Within vdW-DF-C09, tetragonal tungsten trioxide [#130] (at 2 GPa) is found to have a frequency of the lowest Γ-point optical mode (negative values denote imaginary frequencies) of -68.39 cm^-1.
Within LDA, 1T-hafnium diselenide (+2% biaxial strain in the (0001) plane) is found to have a frequency of the lowest Γ-point optical mode (negative values denote imaginary frequencies) of 96.18 cm^-1.
Zn2HfSiO6 [P21/c] was studied in SevenNet-0 (machine-learned potential), where its frequency of the lowest Γ-point optical mode (negative values denote imaginary frequencies) equals 50.80 cm^-1.
A nanosheet of SnPtSe₄ (+1% biaxial strain in its plane) was studied in PET-MAD-S 1.6 (machine-learned potential), where its frequency of the lowest Γ-point optical mode (negative values denote imaginary frequencies) equals 77.45 cm^-1.
Within MACE-MPA-0 (machine-learned potential), ScInN₂ [#123] (+3.38% shear strain between [100] and [001]) is found to have a frequency of the lowest Γ-point optical mode (negative values denote imaginary frequencies) of 144.9 cm^-1.
Within LDA, Hf₂ZrTiO₈ [#115] (+2.4% biaxial strain in the (001) plane) is found to have a frequency of the lowest Γ-point optical mode (negative values denote imaginary frequencies) of -216.8 cm^-1 and a one-third of the trace of the high-frequency dielectric tensor of 4.898.
WRu [#65] (on the lattice of WMo) was studied in LDA, where its frequency of the lowest Γ-point optical mode (negative values denote imaginary frequencies) equals -96.17 cm^-1.
Ge₄C [#119] was studied in GFN1-xTB (tight binding), where its frequency of the lowest Γ-point optical mode (negative values denote imaginary frequencies) equals 45.02 cm^-1.